Calculated properties

At the HSE06 on r²SCAN geometries level, an O atom (neighbours Ga at 1.87 Å (which has 4 O), Zn at 1.94 Å (3 O), In at 2.11 Å (4 O); 2.48 Å from the defect) at an O vacancy holding one H (charge 0; as H on metal; the missing O was bonded to 2 In and 2 Zn; nearest metals Zn at 1.7 Å, Zn at 1.7 Å, In at 2.7 Å, Ga at 3.0 Å and In at 3.2 Å) in InGaZnO4 quenched into the amorphous state at 270 K ps⁻¹ (remark: not checked against measurements; a learned potential made the glass; the structure isn't a minimum in HSE06; it may ionize in a larger cell; this form is never the stable one in HSE06) shows an oxygen-17 isotropic hyperfine coupling (HFC) of -52.4 MHz, an oxygen-17 principal hyperfine parameter A of smallest magnitude of -38.8 MHz, a principal ¹⁷O HFCC (middle in magnitude) of -39.2 MHz and an oxygen-17 principal hyperfine parameter A of largest magnitude of -79.2 MHz.